Calculated properties

formula  case  functional  remark  largest interstitial hole radius at 15% strain, measured to the nearest atom centre [Å]  largest lateral relative displacement of neighbouring atom pairs at 15% strain [Å]
Σ3 (111)[1-10] symmetric tilt grain boundary in fluorite CoSi2  uniaxial tension normal to the boundary at 0 K, in-plane lattice fixed, 30-site bicrystal, narrowest width 3.8 Å, boundary spacing 15 Å, 450 eV plane-wave cutoff, strain relative to the clean bicrystal's length  DFT (r2SCAN)  a lower structure of the boundary may exist; the cell has a further fault beside this boundary; not fully relaxed  2.2  0.3